DFT results

1. B-type scandium sesquioxide (C2/m), Cr_Sc defect (site 3 of 3), substitution level 1/12: TASK total spin moment per cell 3 Bohr magnetons, highest spin moment of any atom 3.035 Bohr magnetons
2. tetragonal copper zinc tin selenide (I-42m), Mn_Cu defect, substitution level 1/8: r²SCAN (remark: doubtful: the moment doesn't fit the electron count, so bands are partly filled on this k-mesh) total spin moment per cell 4.519 Bohr magnetons, highest spin moment of any atom 4.356 Bohr magnetons
3. tetragonal zirconium orthogermanate (I41/a), Fe_Ge defect, substitution level 1/8: r²SCAN+rVV10 total spin moment per cell 4 Bohr magnetons, highest spin moment of any atom 3.121 Bohr magnetons
4. hexagonal Ga3P2As (P63mc), Cd_Ga defect (next to 1 As and 3 P), substitution level 1/24: MN15 (remark: doubtful) total spin moment per cell 0.000 Bohr magnetons, highest spin moment of any atom 0.000 Bohr magnetons
5. monoclinic Ba2UCu2S5 (C2/m), neutral Va_Ba defect, 30-atom supercell: r²SCAN (remark: doubtful: the moment doesn't fit the electron count, so bands are partly filled on this k-mesh) total spin moment per cell 4.105 Bohr magnetons, highest spin moment of any atom 1.583 Bohr magnetons
6. orthorhombic Li2FeAlO4 (Pmn21), neutral Fe_Al defect, 32-atom supercell: WC total spin moment per cell 25 Bohr magnetons, highest spin moment of any atom 3.578 Bohr magnetons
7. monoclinic SrZn2F6 (C2/m), neutral Va_Zn defect, 36-atom supercell: GGA-PBEsol (remark: doubtful) total spin moment per cell 0.001 Bohr magnetons
8. Sc2BiSbTe6, P_Te defect (site 1 of 6) in a sheet, substitution level 1/12: r²SCAN (remark: doubtful) total spin moment per cell 1 Bohr magnetons
9. Ba3ZrTi2O9 (Amm2), neutral Ba vacancy (site 2 of 2), 30-atom cell: GGA-PBEsol (remark: doubtful: the moment doesn't fit the electron count, so bands are partly filled on this k-mesh) total spin moment per cell 1.268 Bohr magnetons, highest spin moment of any atom 0.204 Bohr magnetons
10. orthorhombic Cs2AgVS4 (Fddd), Sn_V defect, dopant: Sn, 16.7%: LDA total spin moment per cell 0.912 Bohr magnetons, highest spin moment of any atom 0.095 Bohr magnetons
11. monoclinic GeS2O8 (C2/m), neutral Li_i defect, 33-atom supercell: LDA total spin moment per cell 0.993 Bohr magnetons, highest spin moment of any atom 0.347 Bohr magnetons
12. triclinic potassium plumbite (P-1), F_O defect (site 1 of 4), substitution level 1/16: AK13 total spin moment per cell 1 Bohr magnetons